According to r2SCAN+rVV10, hexagonal Ca4OI6 (space group P63mc) has a formation enthalpy of -2.05 eV per atom.
At the r2SCAN+rVV10 level, Rb3CuAu2S3 (space group P21/m) shows a formation enthalpy of -0.82 eV per atom.
According to DFT (r2SCAN), tetragonal intermetallic Ba2Zn (space group I4/mmm) has a magnetic moment of 0.00 Bohr magnetons per atom.
According to r2SCAN+rVV10, monoclinic potassium zinc bromide K2ZnBr4 (space group P21) has a shear modulus μ of 6 GPa and an elastic modulus (E) of 16 GPa.
According to r2SCAN+rVV10, monoclinic HgAuTeCl (space group P21/m) has a density of 8.13 g/cm3, an energy relative to competing phases of 88 meV per atom and a cohesive energy of 2.43 eV per atom.
According to r2SCAN+U, orthorhombic iron chloride FeCl2 (space group Pnnm) has a density of 3.31 g/cm3 and an energy relative to competing phases of 21 meV per atom. When FeCl2 (lawrencite, R-3m) is measured, the density is 3.16 g/cm³ (specific gravity).
According to r2SCAN+rVV10, RbVOF3 (space group P4mm) has a density of 3.69 g/cm3, an energy relative to competing phases of 60 meV per atom and a cohesive energy of 4.95 eV per atom.
According to DFT (PBE), triclinic NaBi(IO3)4 (space group P1) has a density of 4.96 g/cm3 and an energy relative to competing phases of 29 meV per atom.
At the hybrid DFT (HSE06) level, tetragonal ordered Sr0.5Ca0.5S (space group P4/mmm) shows a calculated direct gap E_g^dir of 3.44 eV, a density of 3.13 g/cm3 and an energy relative to competing phases of 30 meV per atom.
According to hybrid DFT (HSE06), Th3Ni2PtP4 (space group I-42d) has a calculated electronic band gap of 1.23 eV.
According to hybrid DFT (HSE06), tetragonal sodium zinc hydride Na2ZnH4 (space group I-4) has a calculated electronic band gap of 4.91 eV.
At the hybrid DFT (HSE06) level, tetragonal B2O3 (space group I-42d) shows a calculated direct gap E_g^dir of 7.44 eV and a density of 1.08 g/cm3. In the lab, B2O3 (amorphous) shows a density of 1.8 g/cm³ (ambient conditions).
According to r2SCAN+rVV10, monoclinic NiCoO(PO4) (space group C2/c) has a maximum magnetic moment on an individual atom of 1.63 Bohr magnetons and a saturation magnetisation μ_0M_s of 0.00 T.
According to r2SCAN+U+rVV10, monoclinic cesium iron chloride CsFeCl4 (space group C2/m) has a density of 3.52 g/cm3. In experiments on CsFeCl4 (BaSO4 type, Pnma), the density is 2.74 g/cm³ (single crystal).
According to r2SCAN+rVV10, tetragonal iron cobalt silicide Fe3Co3Si2 (space group P-4m2) has a V/N of 10.8 Å³ per atom.
At the DFT (PBE) level, Mg2TaN3 (space group Cc) shows a formation enthalpy of -1.07 eV per atom.
At the DFT (r2SCAN) level, GdPdAl (space group P-62m) shows a formation enthalpy of -0.85 eV per atom.
At the DFT (r2SCAN) level, monoclinic copper chromium oxide Cu2CrO5 (space group C2/c) shows a formation enthalpy of -1.23 eV per atom.
At the r2SCAN+rVV10 level, BaSr3CaO5 (space group I4mm) shows a density of 5.00 g/cm3, an energy relative to competing phases of 64 meV per atom and a cohesive energy of 5.44 eV per atom.
At the DFT (PBE) level, orthorhombic chromium manganese boride CrMnB2 (space group Pmc21) shows a maximum magnetic moment on an individual atom of 1.71 Bohr magnetons, a saturation magnetisation μ_0M_s of 0.77 T, an abs((N_↑ − N_↓)/(N_↑ + N_↓)) at E_F of 12 % and an energy change from FM to the most stable non-FM ordering of 18 meV per magnetic atom.
At the HSEsol level, Rb2CuSb (space group C2/m) shows a calculated direct gap E_g^dir of 1.46 eV, a calculated band-gap energy (incl. SOC) of 1.42 eV, a density of 4.06 g/cm3 and an energy relative to competing phases of 52 meV per atom.
According to r2SCANh, monoclinic AgCuSiS3 (space group P21) has a calculated electronic band gap of 2.47 eV.
According to HSEsol, orthorhombic cesium copper antimonide Cs2CuSb (space group Cmcm) has a V/N of 39.8 Å³ per atom.
At the r2SCANh level, trigonal La2PH3 (space group P-3m1) shows a calculated electronic band gap of 1.72 eV.